{"formula": "GaPtTi6", "sg": "#200", "xc": "DFT-r2SCAN", "average volume per atom [Å³ per atom]": 16.0}
{"formula": "F6NaW", "sg": "#12", "xc": "r²SCAN+U", "density [g/cm3]": 3.95}
{"formula": "PaRb2Se4U", "sg": "#10", "xc": "r²SCAN+rVV10", "net magnetization [μB/atom]": 0.00}
{"formula": "Ca3LaSn2", "sg": "#26", "xc": "DFT-r2SCAN", "shear modulus μ [GPa]": 20.6, "elastic modulus (E) [GPa]": 52.5, "Poisson's ratio (μ)": 0.27, "density [g/cm3]": 4.20, "bulk modulus of elasticity [GPa]": 37.7, "universal anisotropy index (5G_V/GR + KV/KR − 6)": 0.81}
{"formula": "As2Ba2CuO8", "sg": "#2", "xc": "r²SCAN+U", "E_above_hull [meV per atom]": 31, "density [g/cm3]": 5.14}
{"formula": "FrMnAs", "sg": "P4/nmm", "xc": "r²SCAN+rVV10", "EFG tensor eigenvalue Vzz for Fr [×10²¹ V/m²]": 4.61, "asymmetry parameter η of the Fr EFG tensor": 0.00, "EFG tensor eigenvalue Vzz for Mn [×10²¹ V/m²]": 2.61, "asymmetry parameter η of the Mn EFG tensor": 0.00, "magnitude of e²qQ/h at the Mn site [MHz]": 20.8, "highest-frequency Mn NQR line [MHz]": 6.25}
{"formula": "TiFeCoSn", "sg": "F-43m", "xc": "DFT-r2SCAN", "average volume per atom [Å³ per atom]": 14.0}
{"formula": "Ca4Th3UN8", "sg": "R-3m", "xc": "DFT-HSE06", "calculated Eg (one spin channel) [eV]": 2.25}
{"formula": "Nb2Mo2C3", "sg": "C2/m", "xc": "DFT-r2SCAN", "bulk modulus K [GPa]": 229}
{"formula": "AlAu4SnZn2", "sg": "#166", "xc": "DFT-r2SCAN", "bare conduction-electron plasma energy Ep [eV]": 8.19, "minimum unscreened ħω_p over polarizations [eV]": 7.93, "lowest plasmon energy ħω_pl [eV]": 11.19, "−ε1/ε2 at 633 nm": 1.6, "total solar absorptance of an opaque surface [%]": 16, "T_lum (film thickness 10 nm) [%]": 23}
{"formula": "Sc5IrPt2", "sg": "Pbam", "xc": "DFT-r2SCAN", "width of the hyperbolic frequency range [eV]": 0.00, "average interband ε₂ between 800 and 2500 nm": 34}
{"formula": "C13H8BrI2NO", "sg": "#2", "xc": "r²SCAN+rVV10 shifted to the HSE06 gap", "refractive index at 589 nm for light polarized at 34° to a": 1.67, "index of refraction at 30° to the b-axis for a wavelength of 589 nm": 2.11, "n (λ = 589 nm, E at 34° to c)": 2.59}
{"formula": "CuLaSe3Sr", "sg": "#63", "xc": "DFT-HSE06", "calculated band gap Eg [eV]": 2.00}
{"formula": "Ga2Rh4Sr3", "sg": "#12", "xc": "DFT-r2SCAN", "width of the hyperbolic frequency range [eV]": 0.00, "average interband ε₂ between 800 and 2500 nm": 27}
{"formula": "AlCuO8P2Rb", "sg": "#14", "xc": "DFT-r2SCAN", "shear modulus μ [GPa]": 39.4, "elastic modulus (E) [GPa]": 98.0, "Poisson's ratio (μ)": 0.24, "density [g/cm3]": 3.69, "bulk modulus of elasticity [GPa]": 60.7, "universal anisotropy index (5G_V/GR + KV/KR − 6)": 0.48}
{"formula": "Cl5CsHgPb", "sg": "#15", "xc": "r²SCAN+rVV10", "EFG tensor eigenvalue Vzz for Cs [×10²¹ V/m²]": 6.13, "asymmetry parameter η of the Cs EFG tensor": 0.01, "magnitude of e²qQ/h at the Cs site [MHz]": 0.508, "highest-frequency Cs NQR line [MHz]": 0.109, "EFG tensor eigenvalue Vzz for Pb [×10²¹ V/m²]": -20.2, "asymmetry parameter η of the Pb EFG tensor": 0.16}
{"formula": "Ga3RhSr", "sg": "#107", "xc": "DFT-r2SCAN", "absorption cross section per particle volume (C_abs/V) for a small sphere immersed in water, 400 to 700 nm [μm²/μm³]": 27, "absorption cross section per particle volume (C_abs/V) for a small sphere immersed in water, 700 to 1350 nm [μm²/μm³]": 3.3}
{"formula": "GaNbS2", "sg": "#187", "xc": "DFT-r2SCAN", "ε″ (interband, 0.5 eV)": 25, "ε″ (interband, 0.75 eV)": 35, "ε″ (interband, 1 eV)": 39, "ε″ (interband, 1.25 eV)": 15, "ε″ (interband, 1.5 eV)": 8.0, "ε″ (interband, 2 eV)": 5.7}
{"formula": "Ta4WS8", "sg": "P63/mmc", "xc": "DFT-r2SCAN", "DOS at the Fermi level [per eV per atom]": 0.065}
{"formula": "MgRh6SiSb3", "sg": "P-6m2", "xc": "DFT-r2SCAN", "formation energy from the elements [eV per atom]": -0.56}
{"formula": "P3ScY2", "sg": "#139", "xc": "DFT-r2SCAN", "reflectance (λ = 450 nm) [%]": 36, "reflectance (λ = 550 nm) [%]": 38, "reflectance (λ = 633 nm) [%]": 39, "reflectance (λ = 650 nm) [%]": 39}
{"formula": "Ca2RhZrO6", "sg": "P21/c", "xc": "DFT-HSE06", "calculated band gap Eg [eV]": 1.41}
{"formula": "B3MnMo3", "sg": "#63", "xc": "DFT-r2SCAN", "partial DOS of Mo 4d states at EF per eV and Mo atom": 0.59, "partial DOS of Mn 3d states at EF per eV and Mn atom": 0.75, "partial DOS of B 2p states at EF per eV and B atom": 0.078}
{"formula": "Pr4Si2O7Se3", "sg": "I41/amd", "xc": "DFT-r2SCAN", "average atomic basin volume of praseodymium from Bader analysis [Å^3]": 18.0, "average atomic basin volume of silicon from Bader analysis [Å^3]": 2.8, "average atomic basin volume of oxygen from Bader analysis [Å^3]": 14.3, "average atomic basin volume of selenium from Bader analysis [Å^3]": 31.4}